Simulation summary

Sc₂AlN₃ (space group No. 164), +2.4% uniaxial deformation along [0001], cell otherwise fixed by DFT-PBE -> mean nearest-neighbor separation 2.191 angstrom, shortest Al nearest-neighbour distance 2.136 angstrom, maximum first-shell Al–neighbour separation r_max 2.136 angstrom
potassium tetrafluoropalladate(II) (space group No. 139), (001) biaxial strain, ε_∥ = -3%, ε_⊥ = 0 by DFT-PBE -> mean nearest-neighbor separation 2.247 angstrom, shortest K nearest-neighbour distance 2.538 angstrom, maximum first-shell K–neighbour separation r_max 3.022 angstrom
La2BiAlO6 (space group P-6m2), on the lattice of La2YAlO6 by DFT-r2SCAN -> mean nearest-neighbor separation 2.121 angstrom, average distance from the Bi site to its 5 nearest neighbors 2.242 angstrom
NbMoS4, sheet by DFT-PBE -> mean nearest-neighbor separation 2.438 angstrom, separation of the outermost nuclei along the surface normal 3.155 angstrom, a 3.264 angstrom, cell parameter along the b axis 11.33 angstrom, average distance from the Nb site to its 6 nearest neighbors 2.469 angstrom
Si₂GeSn (space group No. 8), +1% uniaxial deformation along [100], cell otherwise fixed by DFT-PBEsol -> mean nearest-neighbor separation 2.440 angstrom, shortest Si nearest-neighbour distance 2.339 angstrom, maximum first-shell Si–neighbour separation r_max 2.606 angstrom
LaNiBN (space group No. 129), (100) biaxial strain, ε_∥ = +3%, ε_⊥ = 0 by DFT-PBE -> mean nearest-neighbor separation 1.930 angstrom, shortest La nearest-neighbour distance 2.628 angstrom, maximum first-shell La–neighbour separation r_max 3.157 angstrom
cadmium(II) oxide (space group No. 129), lattice parameters set to SnO values by rev-vdW-DF2 -> mean nearest-neighbor separation 2.185 angstrom, average distance from the Cd site to its 4 nearest neighbors 2.185 angstrom
Sc₂InAlN₄ (space group No. 12), +1.5% [100]/[010] shear strain by DFT-PBE -> mean nearest-neighbor separation 2.168 angstrom, shortest Sc nearest-neighbour distance 2.176 angstrom, maximum first-shell Sc–neighbour separation r_max 2.333 angstrom
Co₄AgCu₃ (space group No. 139), +2.4% uniaxial deformation along [001], cell otherwise fixed by DFT-PBE -> mean nearest-neighbor separation 2.512 angstrom, shortest Cu nearest-neighbour distance 2.512 angstrom, maximum first-shell Cu–neighbour separation r_max 2.730 angstrom
CeRhIn₅ (space group No. 123), (001) biaxial strain, ε_∥ = -3.6%, ε_⊥ = 0 by DFT-PBE -> mean nearest-neighbor separation 2.863 angstrom, shortest In nearest-neighbour distance 2.723 angstrom, maximum first-shell In–neighbour separation r_max 3.222 angstrom
In₂HN (space group No. 160), lattice parameters set to Li₂HN values by DFT-r2SCAN -> mean nearest-neighbor separation 1.453 angstrom, d_avg (In site to first-shell neighbours) 2.180 angstrom
HfSn₃O₈ (space group No. 12), lattice parameters set to HfTi₃O₈ values by DFT-PBE -> mean nearest-neighbor separation 2.017 angstrom, average distance from the Sn site to its 6 nearest neighbors 2.020 angstrom